Computed values

Task: estimate the vdW-DF2 result for Mg24B47C (R32).
Answer: density of states within about 0.4 eV of the Fermi level 0.214 states/eV per atom

Task: estimate the vdW-DF3-opt1 result for Ta substituting for Y (16-fold site) in Y3Cu7Zn2 (C2/m) (1 in 9).
Answer: density of states within about 0.4 eV of the Fermi level 0.643 states/eV per atom

Task: estimate the r2SCAN result for a neutral lanthanum-site vacancy ($\mathrm{V_{La}}$) in trigonal La$_{2}$Au$_{3}$Zn$_{6}$ (No. 157) (33-atom cell).
Answer: density of states within about 0.4 eV of the Fermi level 0.526 states/eV per atom

Q: What does LDA+U give for cadmium on the copper site ($\mathrm{Cd_{Cu}}$) in infinite-layer CaCuO$_{2}$ (6.25% Cd)?
A: The density of states within about 0.4 eV of the Fermi level is 0.165 states/eV per atom.

Q: What does r2SCAN give for hexagonal La$_{2}$Cu$_{3}$Al (No. 194)?
A: The density of states within about 0.4 eV of the Fermi level is 0.472 states/eV per atom.

Task: estimate the HISS result for orthorhombic Ir$_{2}$Rh (No. 71).
Answer: density of states within about 0.4 eV of the Fermi level 0.646 states/eV per atom

Q: What does PBEsol give for nickel on the rhodium site ($\mathrm{Ni_{Rh}}$) in tetragonal BaRh$_{2}$P$_{2}$ (No. 139) (1 in 10)?
A: The density of states within about 0.4 eV of the Fermi level is 0.661 states/eV per atom.

Q: What does TM give for a neutral carbon-site vacancy ($\mathrm{V_{C}}$) (site 5 of 5) in triclinic ordered Ta$_{0.5}$Nb$_{0.5}$C (No. 2) (32-atom cell)?
A: The density of states within about 0.4 eV of the Fermi level is 0.353 states/eV per atom.